- tungsten molybdenum sulfide (WMoS4) (space group Pmm2, no. 25): r²SCAN+D4 ρ 5.69 g/cm^3, energy relative to the most stable decomposition products 19 meV/atom
- potassium platinum antimonide (K2PtSb2) (space group Cmcm, no. 63): r²SCAN+rVV10 ρ 5.03 g/cm^3, cohesive energy 3.13 eV per atom, density of states at the Fermi level 0.478 per eV per atom
- intermetallic Li2NiSn2 (space group I4/mmm, no. 139): DFT (r2SCAN) ρ 6.12 g/cm^3, energy relative to the most stable decomposition products 152 meV/atom, cohesive energy 3.05 eV per atom, density of states at the Fermi level 0.31 per eV per atom
- BrCl (space group Cmcm, no. 63): r²SCAN+D4 ρ 3.27 g/cm^3, energy relative to the most stable decomposition products -27 meV/atom
- SrGaCl3 (space group R3c): r²SCAN+rVV10 ρ 2.82 g/cm^3, energy relative to the most stable decomposition products 157 meV/atom, cohesive energy 3.77 eV per atom
- Ba2AcN2I (space group Pc, no. 7): DFT (r2SCAN) ρ 6.51 g/cm^3, energy relative to the most stable decomposition products 21 meV/atom, cohesive energy 4.32 eV per atom
- NaMo2Te4F (space group P6_3/mmc, no. 194): r²SCAN+rVV10 ρ 6.41 g/cm^3, cohesive energy 3.89 eV per atom
- potassium sodium niobium oxide (KNaNb2O6) (space group R3, no. 146): r²SCAN+rVV10 ρ 4.55 g/cm^3, energy relative to the most stable decomposition products 16 meV/atom, cohesive energy 6.06 eV per atom; vs measured: Na0.5K0.5NbO3 (alloy, Amm2): density = 4.46 g/cm³ (ceramic, hot pressed, 98.9% dense)
- rhombohedral LaNiO3: r²SCAN+U ρ 7.16 g/cm^3, energy relative to the most stable decomposition products -41 meV/atom, density of states at the Fermi level 0.13 per eV per atom; vs measured: density = 7.212 g/cm³ (perovskite, from unit-cell volume)
- barium lead selenide (BaPb4Se5) (space group I4/mmm, no. 139): r²SCAN+rVV10 ρ 7.40 g/cm^3, energy relative to the most stable decomposition products 23 meV/atom, cohesive energy 3.79 eV per atom
- strontium platinum gallium silicide (SrPtGa4Si2) (space group R-3m, no. 166): r²SCAN+rVV10 ρ 6.36 g/cm^3, energy relative to the most stable decomposition products 103 meV/atom, cohesive energy 4.14 eV per atom, density of states at the Fermi level 0.22 per eV per atom
- Zn(CN)2 (space group P-43m): DFT (r2SCAN) ρ 1.91 g/cm^3, energy relative to the most stable decomposition products 284 meV/atom, cohesive energy 5.09 eV per atom; vs measured: density = 1.852 g/cm³ (C3, cubic)